First-principles data

HSE06 gives a neutral F vacancy in Fr2RbGaF6 [Fm-3m] (30-atom cell, from the pure elements) (remark: doubtful: it includes the strain energy of another functional's geometry) a ΔE$_f$ of 5.9 eV.

PBEsol gives neutral Mo on the Nb site (Mo$_{Nb}$) in Nb$_2$V$_5$Mo$_5$ [C2/m] (36-atom simulation cell, with respect to the elemental phases) a ΔE$_f$ of -0.2 eV.

r2SCAN+D3(BJ) predicts that a neutral In vacancy (V$_{In}$) (site 1 of 5) in In$_5$AlAs$_2$Sb$_4$ [P1] (36-atom simulation cell, with respect to the elemental phases) (remark: doubtful) has a ΔE$_f$ of 3.3 eV.

r2SCAN+SOC predicts that a neutral Ge vacancy (V$_{Ge}$) (next to 1 Ge and 4 Ru) in La$_2$Ru$_3$RhGe$_4$ [P$\bar{4}$m2] (30-atom simulation cell, with respect to the elemental phases) (remark: doubtful: it includes the strain energy of another functional's geometry) has a ΔE$_f$ of 4.2 eV.

r²SCAN predicts that a neutral In vacancy (V$_{In}$) (next to 4 Sb) in In$_3$Al$_3$PSb$_5$ [P3m1] (36-atom simulation cell, with respect to the elemental phases) (remark: doubtful) has a ΔE$_f$ of 2.3 eV.

PBEsol gives a neutral Sc vacancy (V$_{Sc}$) (next to 3 S and 3 Se) in Sc$_4$SeS$_3$ [P6$_3$/mmc] (48-atom simulation cell, with respect to the elemental phases) a ΔE$_f$ of 1.8 eV.

LDA predicts that a neutral In interstitial in In8P4As3Sb [P3m1] (48-atom cell, from the pure elements) (remark: doubtful: it includes the strain energy of another functional's geometry) has a ΔE$_f$ of 1.5 eV.

rVV10 predicts that neutral S on the Se site (S$_{Se}$) (site 3 of 4) in In$_5$Ga$_3$Se$_4$S$_4$ [P1] (32-atom simulation cell, with respect to the elemental phases) has a ΔE$_f$ of -0.3 eV.

mBEEF predicts that a neutral As vacancy in HfRhAs [Pnma] (24-atom cell, from the pure elements) (remark: doubtful: it includes the strain energy of another functional's geometry) has a ΔE$_f$ of 3.5 eV.

r²SCAN predicts that neutral As on the Ti site (As$_{Ti}$) in Ti$_4$As$_3$ [I$\bar{4}$3d] (28-atom cell, As-rich growth conditions) has a ΔE$_f$ of 0.9 eV.

TM gives a neutral Si vacancy (V$_{Si}$) (site 2 of 3) in Ge$_3$Si$_3$C$_2$ [Pmm2] (32-atom simulation cell, with respect to the elemental phases) (remark: doubtful: it includes the strain energy of another functional's geometry) a ΔE$_f$ of 0.4 eV.

r2SCAN+rVV10 predicts that a neutral I vacancy (V$_{I}$) in a sheet of Mg$_2$MnI$_6$ (36-atom simulation cell, with respect to the elemental phases) (remark: doubtful: it includes the strain energy of another functional's geometry) has a ΔE$_f$ of 3.8 eV.